Computed values

Rb2ScInCl6 [R-3], neutral Rb vacancy, 30-atom cell by WC -> total spin moment m_s of the cell 0.998 μB, maximum atom-resolved spin moment 0.404 μB
ZnAg₂SiO₄ [Pc], Re_Zn center, on 1 of 4 sublattice sites by GAM -> total spin moment m_s of the cell 3 μB, maximum atom-resolved spin moment 2.240 μB
InOsCa₂O₆ [P2₁/c], neutral Fᵢ center, cell size N_atoms = 40 by PBEsol (remark: not the ground state) -> total spin moment m_s of the cell 11 μB, maximum atom-resolved spin moment 1.404 μB
BiPbO₂F [P2₁/m], In_Pb center, on 1 of 6 sublattice sites by r2SCAN -> total spin moment m_s of the cell 0.999 μB, maximum atom-resolved spin moment 0.317 μB
AlFeLa₂O₆ [I4/m], neutral Vac_Fe center, cell size N_atoms = 40 by OFR2 (remark: not the ground state) -> total spin moment m_s of the cell 6 μB, maximum atom-resolved spin moment 1.699 μB
double perovskite WNiCa₂O₆, Pt_Ni center, on 1 of 4 sublattice sites by optPBE-vdW -> total spin moment m_s of the cell 5.999 μB, maximum atom-resolved spin moment 1.552 μB
post-titanite CaGe₂O₅, Cu_Ge center (5-fold site), on 1 of 8 sublattice sites by r2SCAN -> total spin moment m_s of the cell 1 μB, maximum atom-resolved spin moment 0.509 μB
Rb3NaRu2O8 [P-3m1], neutral O vacancy (2-fold site), 42-atom cell by PBEsol -> total spin moment m_s of the cell 12 μB, maximum atom-resolved spin moment 0.944 μB
NpOS [P4/nmm], neutral Vac_Np center, cell size N_atoms = 24 by HSE06 -> total spin moment m_s of the cell 17.09 μB, maximum atom-resolved spin moment 2.527 μB
clinoenstatite-type MgGeO₃, Au_Mg center (site 2 of 2), 25% Au doping by r2SCAN -> total spin moment m_s of the cell 1 μB, maximum atom-resolved spin moment 0.495 μB
chalcopyrite InAgS₂, Mo_In center, on 1 of 8 sublattice sites by M11 -> total spin moment m_s of the cell 1 μB, maximum atom-resolved spin moment 0.828 μB
Rb2Co2NiS4 [Fmmm], neutral Co vacancy, 36-atom cell by PBEsol -> total spin moment m_s of the cell 9 μB, maximum atom-resolved spin moment 1.110 μB
GaMg₂PN₄ [Pmn2₁], Hg_Ga center, on 1 of 4 sublattice sites by PBEsol (remark: doubtful: the moment doesn't fit the electron count, so bands are partly filled on this k-mesh) -> total spin moment m_s of the cell 0.629 μB, maximum atom-resolved spin moment 0.091 μB
ordered Mg₀.₅Zn₀.₅O [Pmc2₁], P_O center (next to 3 Mg and 1 Zn), on 1 of 16 sublattice sites by r2SCAN+D3(BJ) -> total spin moment m_s of the cell 1 μB, maximum atom-resolved spin moment 0.408 μB
ScYLa₂O₆ [Pm], neutral Vac_La center (site 2 of 2), cell size N_atoms = 30 by r2SCAN -> total spin moment m_s of the cell 1 μB, maximum atom-resolved spin moment 0.633 μB
ordered YSc₁.₅Al₀.₅N₃ [C2], neutral Vac_Al center, cell size N_atoms = 48 by r2SCAN+D3(BJ) (remark: doubtful: the moment doesn't fit the electron count, so bands are partly filled on this k-mesh) -> total spin moment m_s of the cell 1.296 μB, maximum atom-resolved spin moment 0.346 μB
α-PbO2-type GeO2 [Pbcn], B substituting for Ge, 1 in 8 by vdW-DF2 -> total spin moment m_s of the cell 0.999 μB, maximum atom-resolved spin moment 0.323 μB
rhombohedral BiFeO3 [R3c], Te substituting for Bi, 1 in 6 by PBEsol (remark: doubtful) -> total spin moment m_s of the cell 0.396 μB, maximum atom-resolved spin moment 3.529 μB
ordered Sc₀.₂₅In₀.₂₅Al₀.₅N [Pmm2], Zn_Al center (site 1 of 2), on 1 of 8 sublattice sites by PBEsol+U (remark: doubtful) -> total spin moment m_s of the cell 0.498 μB, maximum atom-resolved spin moment 0.056 μB
Ac₂O₃ [P3̄m1], N_O center (6-fold site), on 1 of 27 sublattice sites by PBEsol -> total spin moment m_s of the cell 1 μB
kononovite (MgNaSO₄F), neutral Mg_S center, cell size N_atoms = 32 by r2SCAN+D3(BJ) -> total spin moment m_s of the cell 2 μB, maximum atom-resolved spin moment 0.640 μB
BiRhBaO₆ [P312], neutral Biᵢ center, cell size N_atoms = 27 by LDA -> total spin moment m_s of the cell 0.975 μB, maximum atom-resolved spin moment 0.200 μB
hexagonal Gd₂O₃, Er_Gd center, on 1 of 12 sublattice sites by r2SCAN -> total spin moment m_s of the cell 80 μB, maximum atom-resolved spin moment 6.838 μB
ZrCuBr₆ [C2], neutral Vac_Br center (next to 1 Cu), cell size N_atoms = 32 by HISS -> total spin moment m_s of the cell 3 μB, maximum atom-resolved spin moment 0.593 μB
ordered Cd₀.₂₅Hg₀.₅Zn₀.₂₅S [I4̄2m], Sb_S center, on 1 of 16 sublattice sites by PBEsol (remark: doubtful) -> total spin moment m_s of the cell 0.276 μB, maximum atom-resolved spin moment 0.063 μB
CrVO4-type AlPO₄, Sn_P center, on 1 of 8 sublattice sites by r2SCAN -> total spin moment m_s of the cell 1 μB, maximum atom-resolved spin moment 0.314 μB
Ge₂SnF₈, neutral Vac_F center (site 1 of 3) in a sheet, cell size N_atoms = 33 by LDA -> total spin moment m_s of the cell 1 μB, maximum atom-resolved spin moment 0.666 μB
SnAgLa₃S₇ [P6₃], P_S center (site 2 of 3), on 1 of 14 sublattice sites by r2SCAN+D3(BJ) -> total spin moment m_s of the cell 1 μB, maximum atom-resolved spin moment 0.440 μB
ordered Sc₀.₆₂₅Al₀.₃₇₅N [P4mm], neutral Vac_N center (site 5 of 6), cell size N_atoms = 32 by r2SCAN (remark: doubtful: the moment doesn't fit the electron count, so bands are partly filled on this k-mesh) -> total spin moment m_s of the cell 0.515 μB, maximum atom-resolved spin moment 0.053 μB
α-TeO₂ [P4₁2₁2], P_O center, 6.25% P doping by r2SCAN -> total spin moment m_s of the cell 1 μB, maximum atom-resolved spin moment 0.476 μB
Na2UTeO7 [Ama2], Ca substituting for Na (8-fold site), 1 in 8 by r2SCAN -> total spin moment m_s of the cell 1 μB, maximum atom-resolved spin moment 0.300 μB
NiFeCoO₄ [Imma], neutral Vac_O center (next to 1 Co, 1 Fe and 2 Ni), cell size N_atoms = 28 by r2SCAN -> total spin moment m_s of the cell 34 μB, maximum atom-resolved spin moment 3.783 μB